Simulation summary

amorphous HfO2 with 6.7 OH per nm², surface Hf atom (bonded to 5 O, and to F of the adsorbate; 1.3 Å below the adsorbate-free surface's top heavy atom) beside reacted F2 (split into 2 × F (on Hf)), coverage 0.84 per nm²; PBEsol ΔSCF on r2SCAN+rVV10 geometries (remark: its lab check passed, but had no case like this; one small patch, and a learned potential made the glass; its calibration, in a metal, may not carry over; other products may be lower; less sure for a transition metal in a compound); Hf 4f7/2 core ionization energy (relative to the vacuum level of the surface with no adsorbate, calibrated using one experimental peak): 21.00 eV